Formula; Space group; Functional; Optical dielectric constant calculated with r2SCAN
Ga3Mo4Se10S; P321; r2SCAN meta-GGA; 10.03